1. Ba2IrTaO6 (Fm-3m): DFT-r2SCAN linear pressure coefficient of Eg 24.0 meV/GPa, theoretical volumetric deformation potential of the energy gap -4.51 eV, theoretical V(∂Eg^dir/∂V) -4.52 eV, B 188 GPa
2. GeS (P6_3mc): r2SCAN+rVV10 linear pressure coefficient of Eg -517 meV/GPa, theoretical volumetric deformation potential of the energy gap 9.06 eV, theoretical V(∂Eg^dir/∂V) 6.45 eV, B 17.5 GPa; vs experimental value: GeS (alpha-SnS type, Pnma): bulk modulus = 40.7 GPa